A surface Pd atom (bonded to 9 Pd, and to Mo of the adsorbate; level with the adsorbate-free surface's top heavy atom; one of 2 alike) beside the adsorbed product of the step MoCl5 → MoCl4* + Cl* on adsorbate-free Pd (111) facet (coverage = 0.95/nm2) was studied in r²SCAN on r²SCAN+rVV10 geometries (remark: may be in another magnetic state; the product may have lower forms), where its ground-state Bader charge of Pd equals 0.05 e, its net Bader charge of the core-ionized palladium atom, core-hole charge included equals 0.24 e and its range (max − min) of Pd 3d5/2 shifts over like atoms in the initial-state approximation equals 0.20 eV.